Cr5MnIr6 (Immm), 193Ir Mössbauer spectrum; r2SCAN; site-averaged isomer shift δ_IS (rel. to Ir metal): 1.10 mm/s